DFT results

crystal; symmetry; case; functional; volume [Å3/atom]
TiZr2HfO8; Cmm2; -1.5% biaxial strain parallel to (001); GGA-PBEsol; 11.8